First-principles data

Compound, System, Theory, Remark, "Core-level C 1s binding energy (from the vacuum level of the adsorbate-free surface, calibrated to one measured line) [eV]"
amorphous SiO₂ with surface densities of 2.1 OSi(CH3)3 and 2.1 OH per nm², "C atom (in C5H10O2; bonded to 3 H and C; one of 3 alike) of reacted tBuCOOH (turned into C6H13O2 (with CH3 from the slab, on Si)), coverage 0.69 × 10¹⁴ cm⁻²", HSE06 ΔSCF on r2SCAN+rVV10 geometries, "its lab check passed, but had no case like this; one small patch, and a learned potential made the glass; the surface is metastable, as it has a lower form; other products may be lower", 289.35
hydroxylated α-Al₂O₃(0001) (15.3 bridging OH/nm²), "C atom (in C5CrO5; bonded to O and Cr; one of 5 alike) of the adsorbed product of the step Cr(CO)6 → Cr(CO)5* + CO, coverage 0.73 × 10¹⁴ cm⁻²", PBEsol ΔSCF on r2SCAN+rVV10 geometries, "its lab check passed, but had no case like this; the product may have lower forms; less sure, as electrons probably drifted into a level that the hole pulls down", 291.40
bare m-HfO₂(1̄11) surface, "C atom (bonded to 2 H, C and S) of intact adsorbed BuSH, coverage 0.76 × 10¹⁴ cm⁻²", r2SCAN ΔSCF on r2SCAN+rVV10 geometries, "its lab check passed, but had no case like this", 290.78